DFT results

Calculations on the reaction WCl5 → WCl4* + Cl* at a full inhibitor layer of aniline (bound by aniline → C6H6N* + ½ H2; 2.0 per nm²), less one molecule per cell, on bare W(110) (1.48 nm² cell) with r2SCAN+rVV10 yield a reacting W-Cl distance at the transition state (shorter of two) of 2.49 Å, a longer forming-or-breaking W-Cl distance at the TS of 2.93 Å and a reacting W–W distance in the transition state of 2.66 Å.